Simulation summary

tetragonal Ba$_3$HfO$_9$Ti$_2$ [#123] by SevenNet-l3i5 (machine-learned potential) -> heat of formation -3.17 eV/atom
rhombohedral ordered Mg$_{0.4}$Cd$_{0.6}$O [#160] by SevenNet-0 (machine-learned potential) -> heat of formation -1.63 eV/atom